Computed values

| Compound | Space group | Functional | Constant-volume specific heat (Cv, 298 K) [J/(g K)] |
|---|---|---|---|
| Cs2Mn(SO4)2·6H2O | P21/c | r2SCAN+U | 0.675 |